{"formula": "HfS2Te2W", "sg": "P-3m1", "xc": "PET-MAD-S 1.6 (machine-learned potential)", "remark": "doubtful: it includes the strain energy of another functional's geometry", "formation enthalpy [eV/atom]": -0.64}
{"formula": "intermetallic Cu2InSn", "sg": "Pmc21", "xc": "rVV10", "remark": "doubtful: it includes the strain energy of another functional's geometry", "formation enthalpy [eV/atom]": 0.07}
{"formula": "Sr2Sc2O5", "sg": "P4/mmm", "xc": "SCAN+rVV10", "formation enthalpy [eV/atom]": -3.52}
{"formula": "intermetallic Zr4Ti2MoBi", "sg": "Amm2", "xc": "HSE06 hybrid DFT", "formation enthalpy [eV/atom]": -0.06}
{"formula": "TaNbNiAl", "sg": "F-43m", "xc": "PET-OMat-S (machine-learned potential)", "formation enthalpy [eV/atom]": 0.05}
{"formula": "magnesium indium tin nitride MgIn2SnN4", "sg": "Pmm2", "xc": "LAK", "remark": "doubtful: it includes the strain energy of another functional's geometry", "formation enthalpy [eV/atom]": -0.21}
{"formula": "iron gallium silicide Fe6GaSi", "sg": "P-6m2", "xc": "GGA-PBEsol", "formation enthalpy [eV/atom]": -0.22}
{"formula": "C12H10I2ZnN2O4", "sg": "P-1", "xc": "r2SCAN+rVV10", "remark": "doubtful: it includes the strain energy of another functional's geometry", "formation enthalpy [eV/atom]": -0.40}